Calculated properties

compound, symmetry, functional, V/N [Å3/atom]
orthorhombic GePt2Si, Pmn2_1, PET-OMat-S (machine-learned potential), 16